{"formula": "W5Ag2 intermetallic", "sg": "C2/m", "case": "(110) surface, 13.1 Å thick film", "xc": "HSE06", "remark": "doubtful: it includes the strain energy of another functional's geometry", "surface energy [J/m²]": 2.9}
{"formula": "sodium silver chloride NaAg2Cl3", "sg": "I4/mmm", "case": "(110) surface, 11.0 Å thick film", "xc": "HISS", "calculated band gap [eV]": 3.9}
{"formula": "tantalum niobium germanide TaNb2Ge6", "sg": "C222", "case": "Hf_Ta, 1 of 4 replaced", "xc": "PET-OMat-S (machine-learned potential)", "substitution energy [eV]": -0.6}
{"formula": "TaIr2Cu intermetallic", "sg": "I4/mmm", "case": "(100) surface, 5.9 Å thick film", "xc": "r2SCAN+SOC", "density of states within about 0.2 eV of the Fermi level [states/eV per atom]": 0.726}
{"formula": "NaH2I", "sg": "P2_1/m", "case": "two-dimensional crystal, 2 monolayers", "xc": "r2SCAN+D3(BJ)", "remark": "doubtful: the cell may not be fully relaxed", "electron affinity [eV]": 0.8}
{"formula": "(010) ordered Mg0.5Hg0.5S surface", "sg": "Cm", "case": "4.1 Å thick film", "xc": "HSE06", "calculated smallest direct gap [eV]": 3.140}
{"formula": "Ag5Cu4 intermetallic", "sg": "P-3m1", "case": "N_i⁰, cell size N_atoms = 36", "xc": "TM", "density of states within about 0.4 eV of the Fermi level [states/eV per atom]": 0.287}
{"formula": "CaAu7 intermetallic", "sg": "Fm-3m", "xc": "PBEsol+SOC", "density of states within about 0.4 eV of the Fermi level [states/eV per atom]": 0.349}
{"formula": "Mg4La2PtAg intermetallic", "sg": "Amm2", "case": "(110) surface, 7.8 Å thick film", "xc": "r2SCAN", "surface energy [J/m²]": 1.1}
{"formula": "Rh8Pt3", "sg": "C2/m", "case": "neutral Rh vacancy (site 2 of 4), 33-atom cell", "xc": "PBEsol", "density of states within about 0.4 eV of the Fermi level [states/eV per atom]": 1.448}
{"formula": "Hf2Zr3C5", "sg": "C2/m", "case": "(100) surface, 19.0 Å film", "xc": "HSE06", "density of states within about 0.2 eV of the Fermi level [states/eV per atom]": 0.226}
{"formula": "CaRu2Ga3 intermetallic", "sg": "Cmcm", "case": "(110) surface, 6.0 Å thick film", "xc": "PBEsol+DMFT", "largest lasting moment of a d shell in the paramagnet [μB]": 0.141, "largest instantaneous moment of a d shell [μB]": 1.468, "mass enhancement of the quasiparticles": 1.182}
{"formula": "orthorhombic silicon disulfide", "xc": "HSE06+D3(BJ)", "calculated widest gap near the Fermi level [eV]": 3.751, "calculated gap between filled and empty levels [eV]": 3.751}
{"formula": "ordered Sn0.4375Si0.0625Ge0.5", "sg": "P1", "xc": "HSE06", "calculated gap between filled and empty levels [eV]": 0.083}
{"formula": "MgS2O7 (magnesium pyrosulfate)", "sg": "P-1", "case": "Te_S (4-fold site), 1 of 8 replaced", "xc": "GW (G0W0@r2SCAN)", "calculated widest gap near the Fermi level [eV]": 7.481, "calculated gap between filled and empty levels [eV]": 7.481}
{"formula": "hafnium zirconium titanium nitride HfZrTi2N4", "sg": "R-3m", "case": "O_N (next to 3 Hf and 3 Ti), O doping level: 25%", "xc": "PBEsol", "density of states within about 0.4 eV of the Fermi level [states/eV per atom]": 0.407}
{"formula": "HfAg intermetallic", "sg": "P4/nmm", "case": "(001) surface, 19.6 Å thick film", "xc": "GAM", "density of states within about 0.2 eV of the Fermi level [states/eV per atom]": 0.971}
{"formula": "kesterite SnCu2BeSe4", "case": "Ni_Cu (site 1 of 2), 1 of 8 replaced", "xc": "TASK", "net spin moment of the cell [μB]": 1, "largest spin moment on one atom [μB]": 0.905}
{"formula": "Ag5Cu2 intermetallic", "sg": "I4/mmm", "case": "Li_Ag (site 3 of 3), 1 of 25 replaced", "xc": "PET-OMat-S (machine-learned potential)", "substitution energy [eV]": -0.6}
{"formula": "(10-10) V3Ag2S6Te surface", "sg": "P-62m", "case": "9.4 Å thick film", "xc": "LDA", "remark": "doubtful: it includes the strain energy of another functional's geometry", "surface energy [J/m²]": 1.3}
{"formula": "In4Al3P6As", "sg": "P1", "case": "neutral As-on-P antisite (site 3 of 6), 28-atom cell", "xc": "HSE06", "calculated widest gap near the Fermi level [eV]": 1.980, "calculated gap between filled and empty levels [eV]": 1.980}
{"formula": "silver copper indium sulfide Ag2CuInS4", "sg": "I-4", "case": "(100) surface, 14.0 Å thick film", "xc": "HSE06", "work function [eV]": 5.7}
{"formula": "Ti2TaMoS8", "sg": "Imm2", "case": "neutral Ta-on-Ti antisite, 24-atom cell", "xc": "r2SCAN+D3(BJ)", "mean outward shift of the defect site's first shell of neighbours [Å]": 0.015, "largest shift of a host atom [Å]": 0.026}
{"formula": "W5Mo4 intermetallic", "sg": "I4/mmm", "case": "(110) surface, 13.3 Å thick film", "xc": "PBEsol", "density of states within about 0.2 eV of the Fermi level [states/eV per atom]": 0.669}